crystal & case & functional & remark & ¹⁷O quadrupolar coupling constant C_Q [MHz] & EFG tensor asymmetry \\
\hline
a-InGaZnO$_4$ obtained at a quenching rate of 3 K ps⁻¹ & O atom (bonded to 1 In and 3 Zn at 1.90 to 2.17 Å), melt-quench model no. 4, without defects & DFT-r2SCAN & such values missed their lab check; a learned potential made the glass & -1.04 & 0.85 \\